Calculated properties

compound  space group  theory  ε2 at 3 eV excluding the intraband (Drude) term  ε2 at 5 eV excluding the intraband (Drude) term
Cu₂IrS₄  Imma  DFT (r2SCAN)  8.6  4.9